Calculated properties

According to r²SCAN, rhombohedral FeNi2Au (space group R-3m) (biaxial ε∥ = +1.5%, (0001) plane) has a unit cell dimension a of 2.752 Å, a lattice parameter c of 24.22 Å, a density of 11.61 g cm⁻³, an average nearest-neighbor distance ⟨dNN⟩ of 2.492 Å, a minimum first-shell distance around Au of 2.731 Å and a longest center-to-vertex distance in the Au coordination polyhedron of 2.752 Å.

According to HSE06+D3, monoclinic C8H18As2O4 (space group C2/m) (under an applied pressure of 1 GPa) has a unit cell dimension a of 12.85 Å, a unit-cell parameter b of 6.713 Å, a lattice parameter c of 7.797 Å, a density of 1.728 g cm⁻³, an average nearest-neighbor distance ⟨dNN⟩ of 1.146 Å and a minimum first-shell distance around As of 1.511 Å.

According to PBEsol, cubic La2FeAlSe6 (space group Fm-3m) has a unit cell dimension a of 9.620 Å, a density of 6.226 g cm⁻³ and an average nearest-neighbor distance ⟨dNN⟩ of 2.582 Å.

According to PBE, La5Ni2Sn4 (space group Pbam) has a unit cell dimension a of 7.882 Å, a unit-cell parameter b of 17.75 Å and a lattice parameter c of 4.216 Å.